Crystal & Symmetry & Case & Method & Calculated smallest direct gap [eV] \\
\hline
BiSb$_{3}$Se$_{4}$Te$_{2}$ & Cm, monoclinic & 2D sheet, 1 layer & r²SCAN+D3(BJ) & 1.235 \\
KHgSe (potassium mercury selenide) & - & (001)-oriented slab, about 7 Å thick (on the ordered crystal's own axes), with Tl for the outermost K & optB88-vdW & 0.777 \\
In$_{4}$GaAs$_{2}$Sb$_{3}$ (100) surface & Imm2, orthorhombic & 4.4 Å film & DFT (LDA) & 0.839 \\
CsPO$_{2}$H$_{2}$ (100) surface & Pnma, orthorhombic & 12.7 Å film & sX-LDA & 5.941 \\